First-principles data

Q: What does DFT-PBEsol give for the band of the umbrella of CH3 bonded to Si (mixed with the Si-C stretch of CH3 bonded to Si; 8 modes per cell) on α-cristobalite SiO2(101) with 4.9 Si-CH3 per nm² (1.6 nm² supercell) (remark: not checked against measurements; rough, from few k-points)?
A: The infrared intensity per cell, sum of the two in-plane polarizations is 48 km/mol.

Q: What does DFT-PBEsol give for the band of the Si-H stretch of SiH bonded to four Si (one mode per cell) at the reacting site after the step BH3(g) → BH2* + H* (at an adatom and the nearest rest atom (bare Si and bare Si)) on clean Si(111)-2×2 with adatoms (1.5 nm² supercell) (remark: not checked against measurements; the product may have lower forms)?
A: The per-cell infrared absorption intensity for light polarized normal to the surface is 49 km/mol.

Task: estimate the DFT-PBEsol result for the band of the bend of CH bonded to two C (mixed with the C-C stretch of CH bonded to two C; bend of OH bonded to two Al and Hf; the 2nd highest in wavenumber of 7 such; one mode per cell) at the reacting site after the step O-H* + Hf(MeCp)2Me(OMe) → O-Hf(MeCp)2(OMe)* + CH4 on hydroxylated (0001) surface of α-Al₂O₃ at a bridging OH coverage of 15.3 nm⁻² (1.4 nm² supercell) (remark: not checked against measurements; the product may have lower forms).
Answer: per-cell infrared absorption intensity for light polarized normal to the surface 18 km/mol

Task: estimate the DFT-PBEsol result for the band of the Si-N stretch of NH2 bonded to Si (mixed with the motion of the slab's own bonds; one mode per cell) at the reacting site after the step N-H* + Hf(NMe2)4 → N-Hf(NMe2)3* + HNMe2 on (0001) surface of β-Si₃N₄ bearing 6.0 NH₂ and 6.0 NH per square nanometer (1.5 nm² supercell) (remark: not checked against measurements; the product may have lower forms).
Answer: per-cell infrared absorption intensity for light polarized normal to the surface 0.1 km/mol

Task: estimate the r²SCAN+rVV10 result for the band of the bend of GeH bonded to three Ge (2 modes per cell) at the reacting site before the step SiH3CH3(g) → SiH2CH3* + H* (at two bonded surface atoms (bare Ge and bare Ge)) on Ge(110) covered with hydrogen except at the reacting site (1.4 nm² supercell) (remark: not checked against measurements; this method's intensities are noisy on Si and Ge, and weak ones by twofold or more).
Answer: per-cell infrared absorption intensity for light polarized normal to the surface 0.6 km/mol